Computed values

When tetragonal Hg4ZnS5 (space group I-4m2) is calculated with Stillinger-Weber (force field), the G_VRH is 21.80 GPa, the E_VRH is 59.40 GPa, the elastic stiffness c11 is 112.2 GPa, the elastic stiffness c12 is 47.99 GPa, the elastic stiffness c13 is 58.36 GPa and the elastic stiffness c33 is 94.93 GPa.

We ran SevenNet-l3i5 (machine-learned potential) on tetragonal LiCuC2 (space group P4/mmm) and found that its G_VRH is 24.98 GPa, its E_VRH is 65.45 GPa, its elastic stiffness c11 is 70.54 GPa, its elastic stiffness c12 is 26.32 GPa, its elastic stiffness c13 is -8.68 GPa and its elastic stiffness c33 is 490.3 GPa.